{"compound": "Al substituting for Hf paired with an O vacancy at the 180° domain wall on (100) in polar orthorhombic (Pca2₁) Hf0.5Zr0.5O2", "system": "with the tetragonal pattern reversed and the polar layers in register, cations ordered in planes that alternate along c, charge +1, defect at (0, 0, 0) and (-0.25, -0.25, 0.25) of the non-polar parent's cell, 3-fold O site, one defect per 51 Å² of wall, wall moving with oxygen crossing the cation plane", "method": "r²SCAN on r²SCAN+rVV10 geometries", "remark": "not checked against measurements; the wall slides freely from some places; a well on the path isn't counted; uncorrected for its images' field, which can attract the wall", "maximum cumulative energy rise as the domain wall passes the defect, easier direction [eV]": 0.926, "E_a for domain-wall motion past the defect (overall, hard direction) [eV]": 1.085}